PBE gives a freestanding sheet of orthorhombic PbBr2 (space group Cmce, No. 64) (4 layers thick) an electron affinity of 4.29 eV.
PBEsol predicts that MgCd2ZnTe2S2 (space group P1) has an electron band mass of 0.12 m0.
PBEsol predicts that a neutral aluminum vacancy defect (Vac(Al)) in orthorhombic GaAlN2 (space group C222, No. 21) (biaxially strained by -1.5% in the (110) plane ({100} in cubic notation), cell of 32 atoms, elemental reference states) has a defect formation energy of 9.42 eV.
PBE+D3(BJ) predicts that substitutional phosphorus on the selenium site (P(Se)) (site 3 of 6) in rhombohedral BiSb3Se6 (space group R3m, No. 160) (P doping level: 16.7%) (remark: doubtful) has a cell parameter along the c axis of 55.16 angstrom.
MACE-MPA-0 (machine-learned potential) gives monoclinic Li2TaNbN4 (space group C2/m, No. 12) (remark: without LO-TO splitting) a top zone-centre optical mode of 634 cm⁻¹.
PBEsol predicts that the (100) surface of WMoSi4 (space group Cmmm) (4.5 Å film) (remark: doubtful: it includes the strain energy of another functional's geometry) has an E_surf of 2.46 J m⁻².
PBE+D3 predicts that orthorhombic Na3BaSr2P3 (space group Amm2, No. 38) has a volume per atom of 26.3 Å³/atom.
PBE gives substitutional aluminum on the germanium site (Al(Ge)) (site 1 of 2) in tetragonal HfSnGe2O8 (space group I-4, No. 82) (1 out of 8) a substitutional energy of -1.32 eV.
r2SCAN+D3(BJ) predicts that the (11-20) surface plane of rhombohedral GaAl3Sb4 (space group R3m, No. 160) (t_film = 10.9 Å) has an ionization potential of 4.97 eV.
PBEsol predicts that the (11-20) surface plane of rhombohedral Tl3AsSe3 (space group R3m, No. 160) (t_film = 14.7 Å) has an avg. NN distance rNN of 2.676 angstrom, a slab thickness between the outermost nuclei of 13.52 angstrom and a minimum interatomic distance of 2.379 angstrom.
revPBE predicts that rhombohedral Ti3NbCN3 (space group R3m, No. 160) has a near-Fermi-level density of states (DOS, window half-width ≈ 0.2 eV) of 0.376 states/eV per atom.
PBEsol gives trigonal SnGe2SeTe2 (space group P3m1, No. 156) a calculated largest eigenvalue gap in the neighborhood of the Fermi level of 0.479 eV and a calculated electronic gap between occupied and empty levels of 0.479 eV.